{"formula": "the aqueous cleavage of the Hf-O bond of Hf(OH)3-OY(OH)2(H2O) (a cluster model of doped or mixed HfO2) by HF2⁻", "case": "3 further explicit waters, etchant at 1 mol/L, a path on which the metal first binds the new group", "xc": "r2SCAN-D4/SMD//B3LYP-D4", "remark": "this method missed its lab check; rough, as its top isn't a saddle; the metal has fewer neighbors than in many solids, so may react far more easily than its film; the metal may hold too few waters; ωB97M-V's barriers on metals are below measured ones; forms with a further bridge, which can be much lower, were left out", "ΔG‡(25 °C, largest rise from reactants or any earlier minimum) [kJ/mol]": 46.3, "log10 of the pseudo-first-order Eyring rate constant per bond in s⁻¹ at 25 °C and 1 mol/L etchant": 4.7}
{"formula": "the aqueous cleavage of the Sc-N bond of Sc(OH)2(H2O)-NHSc(OH)2(H2O) (a cluster model of ScN) by acid hydrolysis with H3O⁺", "case": "3 further explicit waters, etchant at 1 mol/L, hydrolysis", "xc": "ωB97M-V/SMD//B3LYP-D4", "remark": "this method missed its lab check; the metal has fewer neighbors than in many solids, so may react far more easily than its film; the metal may hold too few waters; ωB97M-V's barriers on metals are below measured ones; forms with a further bridge, which can be much lower, were left out", "ΔG‡(25 °C, largest rise from reactants or any earlier minimum) [kJ/mol]": 59.9, "log10 of the pseudo-first-order Eyring rate constant per bond in s⁻¹ at 25 °C and 1 mol/L etchant": 2.3}
{"formula": "Si–O bond cleavage in Si(OSiH3)2F-OSiH3 (a cluster model of SiO2) by NH2O⁻ in aqueous solution", "case": "explicit solvation by 3 further H2O, 1 mol dm⁻³ etchant, associative mechanism as an alternative to the lowest route found", "xc": "ωB97M-V/SMD//B3LYP-D4", "remark": "this method missed its lab check", "ΔG‡(25 °C, largest rise from reactants or any earlier minimum) [kJ/mol]": 60.0}
{"formula": "aqueous cleavage of the Hf-O bond of Hf(OH)3-OAl(OH)2(H2O) (a cluster model of doped or mixed HfO2) by HF2⁻", "case": "plus 3 explicit H2O, etchant conc. 1 M, route beginning with attachment of the incoming group to the metal", "xc": "LC-ωPBE-D3(BJ)/SMD//B3LYP-D4", "remark": "this method missed its lab check; the metal has fewer neighbors than in many solids, so may react far more easily than its film; the metal may hold too few waters; ωB97M-V's barriers on metals are below measured ones; forms with a further bridge, which can be much lower, were left out", "ΔG‡(25 °C, largest rise from reactants or any earlier minimum) [kJ/mol]": 58.3, "log10 of the pseudo-first-order Eyring rate constant per bond in s⁻¹ at 25 °C and 1 mol/L etchant": 2.6}